aqueous cleavage of the B-N bond of B(OH)2-NHBH2 (a cluster model of boron nitride) by water (helped by H3PO4), 3 further explicit waters, etchant at 1 mol/L, an alternative to the lowest path found, associative path; ωB97M-V/SMD//B3LYP-D4 (remark: this method missed its lab check); overall free-energy barrier ΔG‡ (25 °C, largest climb from the reactants or any earlier minimum) 88.3 kJ/mol
isolated Tc⁰–Hf⁰ atom pair, lowest electronic state found; scalar-relativistic r²SCAN; energy of the highest occupied orbital at an internuclear distance of 1.4 Å -3.26 eV; energy of the highest occupied orbital at an internuclear distance of 1.5 Å -3.50 eV; energy of the highest occupied orbital at an internuclear distance of 1.6 Å -3.78 eV; energy of the highest occupied orbital at an internuclear distance of 1.8 Å -4.15 eV; energy of the highest occupied orbital at an internuclear distance of 2 Å -3.80 eV
Tl2Mg5 [No. 72], r2SCAN structure, axes c < a < b; r²SCAN + Boltzmann transport with a constant relaxation time (remark: this method missed its lab check on Hall coefficients for a constant mean free path); ordinary R_H (B ∥ a, B → 0, 295 K) -1.55 ×10⁻¹⁰ m³/C; low-field Hall coefficient R_0 for H ∥ b at T = 295 K -1.62 ×10⁻¹⁰ m³/C; normal Hall coefficient at 295 K in a weak magnetic field parallel to c (negative for n-type conduction) 1.17 ×10⁻¹⁰ m³/C; direction-averaged ordinary low-field Hall coefficient R_H at 295 K (negative for electrons) -0.667 ×10⁻¹⁰ m³/C
the reaction Rh(C2H4)2(Cp)* → Rh(cyclo[CCHCHCHCH])(C2H4)2* + H* on Rh(111); harmonic transition-state theory on RPBE//rev-vdW-DF2; log10 of the reverse rate coefficient in s⁻¹ per surface site at 300 °C, for unit coverages of the reacting species 0.3; log10 of the reaction probability per gas-surface collision at 300 °C -11.0
gaseous InCl2(PH3), name: dichloro(phosphine)indium; ωB97X-D3(BJ); zero-point vibrational energy 0.782 eV; harmonic wavenumber of the lowest-frequency vibration 40 1/cm; highest harmonic vibrational frequency 2537 1/cm
(2×2)-O_hcp/Ru(0001) at θ_O = 0.25, F atom (bonded to 3 Ru of the surface) of reacted NF3 (split into FN (on Ru) and 2 × F (on Ru)), coverage 0.99 per nm²; PBEsol ΔSCF on r²SCAN+rVV10 geometries (remark: not checked against measurements; other products may be lower); ΔBE(F 1s) vs. F bonded to N in NF3(g) (adsorbate-free surface work function Φ added) -6.29 eV
the gas-phase ligand exchange Cu(acac)2 + SiH2Cl2 → CuH(acac) + SiHCl2OC(CH3)(CHC(CH3)(O)), acac: acetylacetonate; PW6B95-D3(BJ)//ωB97X-D3(BJ) (remark: not checked against measurements); H(products) − H(reactants) at 298 K 74.9 kJ/mol
amorphous indium-gallium oxide (1:2 In:Ga), O atom (of those within 4 Å) whose 1s level changes most at an O vacancy holding one H (charge -1; with two electrons trapped on metals); LAK ΔSCF on r²SCAN geometries (remark: not checked against measurements; a learned potential made the glass; without the cell's charged background, about 0.2 eV higher per unit of positive charge; some sites may ionize in a larger cell; most sites are probably less stable than at charge +1); average O 1s binding energy shift of 5 sites with respect to the O average in the defect-free film -0.40 eV; ΔBE(O 1s) relative to the O mean in the defect-free film (min of 5 sites) -1.13 eV; O 1s core-level shift (CLS) from the mean O 1s BE of the defect-free film, maximum across 5 sites 0.06 eV
Si (Fd-3m) doped with 0.781 at.% substitutional Bi (3.9×10²⁰ cm⁻³), periodic array of neutral dopants, at the undoped r2SCAN lattice, no spin-orbit coupling; LAK on r²SCAN geometries (remark: not checked against measurements); number of free electrons per dopant atom 1
glassy InGaZnO4, O atom (bonded to 4 In; 3.35 Å from the defect) at interstitial H (charge -1; as H on metal; nearest metals Zn at 1.8 Å, In at 1.8 Å, In at 2.6 Å, In at 3.2 Å and Ga at 3.3 Å); r2SCAN meta-GGA (remark: not checked against measurements; a learned potential made the glass; usually not the lowest form at this charge; includes a lasting rearrangement of the glass; without the cell's charged background, about 0.2 eV higher per unit of positive charge; with the core hole its sign may differ); O 1s binding energy shift without final-state effects, relative to the O average in the defect-free film 0.13 eV; initial-state contribution to the O 1s binding energy shift, referenced to the same atom with no defect present 0.12 eV
H-covered Si(001)-2×1, reaction H* + H* → H2(g) (recombinative desorption; both atoms leave one Si atom) with both atoms from the first of two neighbouring top atoms that aren't dimerised (SiH-H and GeH-H), 2.36 nm² cell; rev-vdW-DF2//r²SCAN+rVV10 (remark: not checked against measurements; includes a rearrangement after desorption); E_des of the gaseous product -0.25 eV
Cr on Mo's site beside O on S's site in free-standing monolayer 2H-MoS2; dielectric-dependent range-separated hybrid r²SCAN; thermodynamically stable charge state with the Fermi level at mid-gap 0.00 e; stable charge state, max. 1 e; most negative stable charge state -1 e
substrate-free HfO2 film with a thickness of 6 cation layers, cut parallel to the (100) plane of the polar Pca21 crystal, polar axis c, 1×2 cell, bare; r²SCAN+rVV10 (remark: not checked against measurements); interlayer spacing between cation layers 1 and 2 (numbered from the surface, averaged over both faces) 2.647 Å; interlayer spacing between cation layers 2 and 3 (numbered from the surface, averaged over both faces) 2.635 Å; interlayer spacing between cation layers 3 and 4 (numbered from the surface, averaged over both faces) 2.627 Å
gas-phase reaction GeF4 + H2S → GeF3(SH) + HF; r²SCAN-D4//PBE0-D3(BJ) (remark: not checked against measurements; the barrier from the reactants' complex may be much higher); H_TS − ΣH(separated reactants) at 298 K, one step 61.5 kJ/mol
polycrystalline fluorite NiSi2 interconnect line with no liner, trench twice as deep as wide, 295 K, diffuse walls, grains as long as the conductor is wide; r²SCAN + a Boltzmann-Landauer line model (remark: not checked against measurements; some of the line model's inputs missed their lab checks); resistivity from phonon scattering 11.4 μΩ cm; resistivity added by wall scattering (10 nm wide trench) 10.8 μΩ cm; resistivity added by wall scattering (20 nm wide trench) 5.28 μΩ cm
W [No. 229], in uniaxial strain normal to (111), lateral lattice held; DFT (PBEsol) (remark: not checked against measurements); theoretical strength in uniaxial strain, taken at the first true-stress peak 53.7 GPa; critical engineering strain ε_c at peak tensile stress 30 %
phosphorus-doped oxide (PSG) with 1 P per 8 Si (Si32P4O74 cell), reaction P-O + H2O → P-OH + H-O of one molecule with one P-O bond, at one 1.56 Å bond picked for a low transition state, with the attacked P bonded to 4 O, and the leaving O to 1 P and 1 Si at an angle of 153° to the bond, in the product; r²SCAN+rVV10 (remark: the glass is a bond-switching model); interatomic distance from the attacked P center to the leaving-group O 2.98 Å; distance of the molecule's oxygen atom from the attacked phosphorus atom 1.56 Å; interatomic distance between the reacting molecule's O and the migrating H 3.80 Å; distance between the leaving O and the transferred H 0.99 Å
(2×2)-O_fcc/Ir(111) at θ_O = 0.25, Cl atom (bonded to Si, and to Ir of the surface) of intact adsorbed SiMe3Cl, coverage 0.98 per nm²; r²SCAN ΔSCF on r²SCAN+rVV10 geometries (remark: its lab check passed, but had no case like this; at best metastable, as a reacted form is lower); binding energy of the Cl 2p3/2 photoemission line (zero at the Fermi level, calibrated using one measured line) 199.20 eV
ζ-Nb2O5, P_Nb defect; r²SCAN with HSE06 band edges (remark: the host's gap is unsure; the carriers probably lie mostly on the host's atoms); E(+2/0) - E_VBM 1.48 eV; E_CBM - E(+2/0) 2.58 eV
acid ionization of [Si(C3H2O4)(C3H3O4)(OH)(H2O)2] to [Si(C3H2O4)2(OH)(H2O)]⁻ and H⁺ with loss of H2O in aqueous solution, ligand, in any protonation state: malonate; r²SCAN-D4/SMD//B3LYP-D4 with 12 explicit outer waters (remark: the same calculation in ωB97M-V/SMD missed its lab check; the method's mean absolute error on like measurements is 2.6 log units); pK_a at 25 °C -4.3
the gas-phase ion-pair formation e⁻ + Htriaz → (CH3)2CHNHNNC(CH3)2⁺ + H⁻ + e⁻, parent molecule: 1,3-diisopropyltriazene; PBE0-D3(BJ)//ωB97X-D3(BJ) (remark: not checked against measurements); reaction threshold energy from thermochemistry at 0 K 8.56 eV
amorphous In-Ga-Zn oxide (In:Ga:Zn = 4:2:3), H atom (neighbours In at 1.77 Å (which has 4 O), In at 1.86 Å (4 O); nearest O at 2.50 and 2.83 Å; H at 2.21 Å) at an O vacancy holding two H (charge 0; as two H on metals; the missing O was bonded to 3 In; nearest metals In at 2.0 Å, In at 2.2 Å, In at 2.3 Å, Ga at 3.0 Å and Zn at 3.1 Å); HSE06 on r²SCAN geometries (remark: such values missed their lab check, which had only other elements; a learned potential made the glass); electric quadrupole coupling constant C_Q of the ²H nucleus 0.095 MHz; quadrupolar asymmetry parameter η_Q 0.08
B at the coincidence interface of Ru(0001) with Ti-terminated TiN(111), most stable interstitial site, one solute atom per 1.01 nm², matched at 16:13 surface cells, rotated by 13.9°, TiN strained by 0.3% and 0.3%; r2SCAN meta-GGA (remark: not checked against measurements; an idealized interface, with no sites tried inside the TiN); energy change on moving the solute from an interstitial site in bulk Ru to the segregation site -1.11 eV
W in place of one Mo atom 1.1 Å below the Si-terminated tetragonal MoSi2(112) surface; rev-vdW-DF2 (remark: this method missed its lab check on pure metals); substitution energy E_sub (W on the Mo site, elemental solid reference states) 0.48 eV; segregation energy E_seg with respect to the same type of site at a depth of 5.0 Å (negative if this site is favoured) 0.02 eV